Simulation summary

| formula | symmetry | method | energy of adsorption Ead of H bound to an anion [eV] |
|---|---|---|---|
| orthorhombic Ca2 Hf1 O4 (111) | #55 | r²SCAN | 0.45 |
| columbite-type NiV₂O₆ (010) | - | r2SCAN+U | -0.92 |